aqueous reaction CH3C(O)OOH + H10OSi5 (SMILES O[SiH]1[SiH2][SiH2][SiH2][SiH2]1) → CH3COOH + H10O2Si5 (SMILES O[SiH]1O[SiH2][SiH2][SiH2][SiH2]1), 1 M undissociated species in pure water, implicit solvent only by ωB97M-V/SMD//B3LYP-D4 (remark: checked against only a few measurements) → ΔG at 25 °C -528.2 kJ/mol, electronic reaction energy -538.9 kJ/mol
HF + GeH(GeH₃)₃ → GeF(GeH₃)₃ + H₂ (in water), 1 M undissociated species in pure water, implicit solvent only by ωB97M-V/SMD//B3LYP-D4 (remark: checked against only a few measurements; the continuum hydrates HF too weakly) → ΔG at 25 °C -24.2 kJ/mol, electronic reaction energy -18.2 kJ/mol
HF + GeH₃(GeH₃) → GeH₂F(GeH₃) + H₂ (in water), 1 M undissociated species in pure water, implicit solvent only by r2SCAN-D4/SMD//B3LYP-D4 (remark: checked against only a few measurements; the continuum hydrates HF too weakly) → ΔG at 25 °C -34.0 kJ/mol
process HCl + Ge(OH)₃(OGeF₂(OH)) → GeF₂Cl(OH) + Ge(OH)₄ in the aqueous phase, 1 M undissociated species in pure water, implicit solvent only by DLPNO-CCSD(T)/CBS//B3LYP-D4 plus ωB97M-V/SMD solvation (remark: checked against only a few measurements) → ΔG at 25 °C -20.0 kJ/mol